At the r2SCAN+rVV10 level, a gain peak (mostly the umbrella of CH3 bonded to N) in the infrared difference spectrum (after less before, reacting groups only, field normal to the surface, 20 cm-1 line width) of the step SiMe3(NMe2) → SiMe3* + NMe2* on clean Cu(110) (A_cell = 1.1 nm²) (remark: not checked against measurements; the product may have lower forms) shows a height-matched single-line IR intensity gained per simulation cell of 1.4 km/mol.
At the r2SCAN+rVV10 level, a gain peak (mostly the O-H stretch of OH bonded to two Al) in the infrared difference spectrum (after less before, reacting groups only, field normal to the surface, 20 cm-1 line width) of the step O-H* + O-Hf(OH)3* → (O)2Hf(OH)2* + H2O (earlier: HfCl4 binds at O-H and loses Cl as HCl, then H2O replaces the grafted group's Cl with OH, releasing HCl (three times)) on hydroxylated α-Al2O3(0001), with 15.3 bridging OH per nm² (1.4 nm² cell) (remark: not checked against measurements; the product may have lower forms) shows a height-matched single-line IR intensity gained per simulation cell of 8.4 km/mol.
According to r2SCAN+rVV10, a gain peak (mostly the symmetric Ge-H stretch of GeH3 bonded to Ge) in the infrared difference spectrum (after less before, reacting groups only, field normal to the surface, 20 cm-1 line width) of the step Ge2H6(g) → GeH3* + GeH3* (at two bonded surface atoms (bare Si and bare Ge)) on H/Si(110) (H-capped everywhere but the reacting site) (A_cell = 1.3 nm²) (remark: not checked against measurements; the product may have lower forms) has a height-matched single-line IR intensity gained per simulation cell of 67 km/mol.
According to r2SCAN+rVV10, a gain peak (mostly the S-H stretch of hydrogen-bonded SH2 bonded to Zn; the higher in wavenumber of 2 such) in the infrared difference spectrum (after less before, reacting groups only, field normal to the surface, 20 cm-1 line width) of the step S-H* + MoO2Cl2 → S-MoO2Cl* + HCl on zinc-blende ZnS(110) with 1 ML of H2S (one per surface Zn), one-third dissociated into SH and H (A_cell = 1.2 nm²) (remark: not checked against measurements; the product may have lower forms) has a height-matched single-line IR intensity gained per simulation cell of 10 km/mol.
At the r2SCAN+rVV10 level, a gain peak (mostly the umbrella of CH3 bonded to C) in the infrared difference spectrum (after less before, reacting groups only, field normal to the surface, 20 cm-1 line width) of the step O-SiMe3* + AlMe2(OiPr) → O-AlMe(OiPr)* + SiMe4 (earlier: SiMe3(NMe2) binds at O-H and loses NMe2 as HNMe2) on α-cristobalite SiO2(101) surface with 4.9 single silanol groups per nm² (A_cell = 1.6 nm²) (remark: not checked against measurements; the product may have lower forms) shows a height-matched single-line IR intensity gained per simulation cell of 17 km/mol.
According to r2SCAN+rVV10, a gain peak (mostly the rock of CH3 bonded to C) in the infrared difference spectrum (after less before, reacting groups only, field normal to the surface, 20 cm-1 line width) of the step Hf(NEtMe)4 → Hf(NEtMe)3* + NEtMe* on bare β-Si3N4(0001) (1.5 nm² cell) (remark: not checked against measurements; the product may have lower forms) has a height-matched single-line IR intensity gained per simulation cell of 4.8 km/mol.
At the r2SCAN+rVV10 level, a gain peak (mostly the C-C stretch of CH bonded to two C and Ru) in the infrared difference spectrum (after less before, reacting groups only, field normal to the surface, 20 cm-1 line width) of the step Ru(EtCp)2 → C14H17Ru* + H* (Ru(EtCp)2 dissociates at a C-H bond of an ethyl's CH3) on clean Ir(111) (A_cell = 1.0 nm²) (remark: not checked against measurements; the product may have lower forms) shows a height-matched single-line IR intensity gained per simulation cell of 3.7 km/mol.
According to r2SCAN+rVV10, a gain peak (mostly the C-H stretch of CH3 bonded to N; the higher in wavenumber of 2 such) in the infrared difference spectrum (after less before, reacting groups only, field normal to the surface, 20 cm-1 line width) of the step SiMe3(NMe2) → SiMe3* + NMe2* on m-ZrO2(-111) surface without adsorbates (A_cell = 1.3 nm²) (remark: not checked against measurements; the product may have lower forms) has a height-matched single-line IR intensity gained per simulation cell of 33 km/mol.